First-principles data

| Formula | Symmetry | System | Functional | Remark | Result |
|---|---|---|---|---|---|
| 2H-AlCuO2 | #194 | (11-20) in-plane biaxial strain of +2%, no out-of-plane cell relaxation | DFT-HSE06 | - | computed E_gap 3.2 eV |
| MoGeO2 | #12 | (010) biaxial strain, ε = -2% | DFT-HSE06 | - | lowest zone-centre optic mode frequency (negative when imaginary) 75.80 cm⁻¹ |
| ordered LaW2Si0.5Ge1.5C | #107 | +1.6% uniaxial strain parallel to [110] | DFT-PBEsol | without LO-TO splitting | maximum zone-center phonon frequency (no LO-TO splitting) 750 cm⁻¹ |
| In4N3As | #156 | [0001] axis strained by -3.6%, remaining dimensions unchanged | DFT-PBEsol | - | computed E_gap 0.0 eV |
| Ti2Ge3C5 | #160 | - | SCAN+rVV10 | - | computed E_gap 1.0 eV |
| GaIn2La3 | #164 | -1.5% uniaxial strain parallel to [11-20] | DFT-r2SCAN | - | computed E_gap 0.0 eV |
| RhRuHf2 | #225 | in the unit cell of Ti2RuRh | WC | - | computed E_gap 0.0 eV |
| ordered Ga0.5Al0.5As0.25Sb0.75 | #8 | - | PET-OMat-S (machine-learned potential) | - | Hill shear modulus 30.36 GPa; isotropic Young's modulus in the Voigt–Reuss–Hill (VRH) scheme 75.63 GPa; Poisson's ratio from the Hill-averaged bulk and shear moduli 0.245; Vickers hardness (empirical model) 4.585 GPa; longitudinal sound velocity vl (polycrystalline) 4.410 km/s; polycrystalline transverse sound velocity 2.562 km/s |